1. SiO₂(101) surface (α-cristobalite) bearing 4.9 OH/nm² as single silanols, reaction O-Co(C5H5)* + H2S → O-Co(SH)* + CpH (co-reactant's ligand exchange; following O-H* + CoCp2 → O-Co(C5H5)* + CpH; the grafted Co is bonded to one O and one OH of the surface), slab model with a 1.63 nm² lateral cell: ωB97M-V//r2SCAN+rVV10 (remark: r2SCAN+rVV10 missed its lab check on barriers; a higher saddle may lie on the way; a spin crossing wasn't calculated; the reference surface isn't in its lowest form) activation barrier (from the adsorbed state) 1.16 eV, reverse barrier (from the adsorbed products) 0.70 eV, overall barrier (largest rise from any state to a later one, desorption included) 1.16 eV
2. β-Si₃N₄(101̄0) with NH₂ and NH coverages of 4.5 and 4.5 nm⁻², etch step (*N)3Si(NH2) + HF(g) → (*N)2SiF(NH2) + *NH (HF breaking the Si-N back bond), simulation box with 1.32 nm² in-plane area: RPBE//r2SCAN+rVV10 (remark: r2SCAN+rVV10 missed its lab check on barriers; a higher saddle may lie on the way) activation barrier (from the adsorbed state) 1.67 eV, transition-state energy (relative to the separated reactants) 1.17 eV, reverse barrier 1.35 eV